## a free-standing (110) film of 8 cation layers cut from monoclinic (P21/c) Hf0.5Zr0.5O2, Hf and Zr in alternate planes, with 3 × (O replaced by 2 F) on each face per 38 Å² cell
r²SCAN on r²SCAN+rVV10 geometries results
remark: not checked against measurements
surface formation energy (mean of both faces, relative to the crystal and free HF and H2O at 0 K): -0.9 J m⁻²
excess energy over the bulk monoclinic (P21/c) polymorph and free HF and H<sub>2</sub>O molecules at 0 K: -256.3 meV per cation
parent bulk phase energy with the monoclinic (P21/c) bulk set to zero: 0.3 meV per cation
total-energy change per oxygen atom of the bare film replaced by 2 F, with uptake of HF and release of H<sub>2</sub>O (exothermic if negative): -1.937 eV
magnitude of the vacuum potential step across the slab: 0.17 eV

## unsupported (001) nanosheet comprising 8 cationic layers of antipolar Pbca-HfO<sub>2</sub>, Miller indices referred to a 10.0 × 5.2 × 5.0 Å cell, clean surface
PBEsol on r²SCAN+rVV10 geometries results
remark: not checked against measurements
surface formation energy (mean of both faces): 1.8 J m⁻²
energy measured from that of the bulk P21/c monoclinic structure: 401.4 meV per cation
parent bulk phase energy with the monoclinic (P21/c) bulk set to zero: 42.3 meV per cation
magnitude of the vacuum potential step across the slab: 0.00 eV

## substrate-free ZrO<sub>2</sub> film 8 cation layers thick, cut parallel to the (110) plane of the monoclinic P21/c crystal, 3 O replaced by NH on each surface per 39 Å² cell
one-shot HSE06 on r²SCAN+rVV10 orbitals and geometries results
remark: not checked against measurements
surface formation energy (mean of both faces, relative to the crystal and free NH3 and H2O at 0 K): 2.7 J m⁻²
excess energy over the bulk monoclinic (P21/c) polymorph and free NH<sub>3</sub> and H<sub>2</sub>O molecules at 0 K: 819.9 meV per cation
surface functionalization energy per O replaced by NH (from the bare film, reactant NH<sub>3</sub>, byproduct H<sub>2</sub>O, negative if downhill): 1.086 eV